Simulation summary

| compound | functional | result |
|---|---|---|
| BaF2(110) (Fm-3m)/CuGaS2(110) (I-42d) heterointerface | r2SCAN+rVV10 with HSE06 band edges | valence offset (film less substrate) -4.03 eV; conduction offset (film less substrate) 2.62 eV |
| Cd(0001)/YOF(0001) stack | r2SCAN+rVV10 | spacing 2.98 Å |